Simulation summary

1. Si(111) with singly terminated top-layer atoms (0.9 per nm² carrying Br instead of H, any others keeping H), recoil ejection of Br from the surface, individual trajectory of bromine recoiling perpendicularly outward from the very top of the slab, initial kinetic energy 4.775 eV, 1 Br–Si bond to the surface, 0 K, 1.15 nm² cell: r²SCAN molecular dynamics pull-back force on Br at 16.19 fs 2.25 eV/Å, pull-back force on Br at 33.79 fs 2.15 eV/Å, pull-back force on Br at 55.79 fs 1.80 eV/Å, pull-back force on Br at 82.19 fs 1.23 eV/Å, pull-back force on Br at 115.19 fs 0.35 eV/Å